Computed values

With rev-vdW-DF2, we obtain for an ordered monolayer of the sulfonic acid C10H5F17O3S (R-SO3H → RSO3* + H*, R = 1H,1H,2H,2H-perfluorodecyl, H* on a surface anion) on adsorbate-free AlN(10-10) (1-molecule cell, 3.24 molecules/nm²) (remark: not checked against measurements) a monolayer formation energy per molecule from the uncoated substrate and the vapor (negative values favorable) of -5.60 eV and an area-normalised energy of reaction between the uncoated substrate and the vapour (negative when exothermic) of -18.1 eV/nm².
With optB88-vdW on rev-vdW-DF2 geometries, we obtain for an ordered monolayer of the carboxylic acid C12H22O2 (R-COOH → RCOO* + H*, R = undec-10-enyl, H* on a surface anion) on clean monoclinic ZrO<sub>2</sub>(-111) (1-molecule cell, 2.25 molecules/nm²) (remark: not checked against measurements) a monolayer formation energy per molecule from the uncoated substrate and the vapor (negative values favorable) of -3.53 eV.